HSE06 run on Cd3Sc3As3Se2S [Cm] (remark: doubtful: it includes the strain energy of another functional's geometry) finished: mixing energy relative to CdScAsS and CdScAsSe in the R3m structure = 0.026 meV atom⁻¹